Calculated properties

r2SCAN+SOC gives a (100)-oriented TiPt5 surface [Cmmm] (d_slab = 9.7 Å) an electronic density of states near the Fermi level (within about 0.2 eV) of 0.783 states/eV per atom.

DFT (r2SCAN) predicts that a Zn(Si) center in HfNi2Si2 [I4/mmm] (1 out of 10) has a lattice constant a of 3.731 Å, a lattice parameter c of 9.649 Å, an avg. dopant–NN distance (5 neighbors) of 2.331 Å and a volumetric strain based on volume per atom of 0.669 %.

DFT (PBEsol) predicts that a (100)-oriented Cu2AlBSe4 surface [I-4] (d_slab = 5.4 Å) (remark: doubtful: the cells may differ in a second way, such as a distortion that only some of them made, so their differences needn't come from the stated change) has a specific surface energy of 0.76 J m-2.

HISS+SOC predicts that the (100) surface of tetragonal zircon BiVO4 [I41/amd] (7.3 Å film) has a theoretical direct gap Eg,dir of 4.662 eV.